According to HSE06, a complex of substitutional O and substitutional Al in carbon (C) in #227 (charge -2, spin 1/2, about C1 symmetry, nucleus: C with 4 C at 1.48 to 1.56 Å, 1.48 Å from the atom with the most spin) has a smallest-magnitude principal component of the carbon-13 HFC tensor of -21.2 MHz, an A(¹³C) principal value (second largest in magnitude) of -25.8 MHz, a ¹³C hyperfine principal value Azz (largest in magnitude) of -26.4 MHz and a core-polarization correction to the ¹³C Fermi-contact hyperfine coupling of 3.02 MHz.